DFT results

solid CB4F6O (SMILES [O+]#C[B-](B(F)F)(B(F)F)B(F)F), crystalline molecular solid, P21/c symmetry, primitive-cell Z = 8
functional: r²SCAN+rVV10//rev-vdW-DF2
remark: the same calculation in rev-vdW-DF2 missed its lab check on differences between like compounds
static sublimation energy without vibrational contributions: 88.2 kJ/mol
sublimation enthalpy ΔH_sub at 298 K: 83.6 kJ/mol

shorted MFM stack of RuAl(110)/o-Hf0.5Zr0.5O2(001) (Pca21)/RuAl(110), 8 cation planes thick, ordered alloy, CsCl-type RuAl strained to fit the film, abrupt single-domain model, polarization counted from cubic fluorite, with 1/2 O added and 1/2 H added for each outermost cation at its top interface
functional: RPBE on r²SCAN+rVV10 geometries
remark: not checked against measurements; such voltages were far off in lab checks, mostly with the wrong sign
(φn^top − φn^bottom)/e at zero displacement field: 0.07 V

wurtzite GaN, defect pair of a substitutional Be impurity at the Ga site and a substitutional Fe impurity at the Ga site (Be(Ga)–Fe(Ga)), charge 0, spin 3, about C1 symmetry, nucleus: Ga with 4 N at 1.93 to 1.95 Å, 4.5 Å from the atom with the most spin
functional: DD-PBE0 on HSE06 geometries
remark: a state with opposed spins is lower; not HSE06's ground state
⁶⁹Ga quadrupole coupling constant: 14.0 MHz
spin density integrated over the atom's Voronoi cell: -0.005 electrons

bulk crystalline CrF3 (R-3c), etch reaction CrF3(s) + 3 CH4(g) → Cr(CH3)3(g) + 3 HF(g)
functional: rev-vdW-DF2//r²SCAN+rVV10
remark: only r2SCAN+rVV10 has a lab check's verdict
overall reaction energy per removed atom: 7.64 eV